Simulation summary

1. LaAuAlSi2 in I4mm: PET-OMat-S (machine-learned potential) bulk modulus 91 GPa
2. monoclinic Al1 Pd2 Pt2 in C2/m: r²SCAN bulk modulus 214 GPa
3. HfVSi2O7 in C2: GGA-PBEsol bulk modulus 161 GPa
4. orthorhombic Co4 In1 Mn1 Tl2 in Pmmm: SevenNet-l3i5 (machine-learned potential) (remark: doubtful: it relaxed to a cell whose proportions differ from the given one's by over 8%) bulk modulus 97 GPa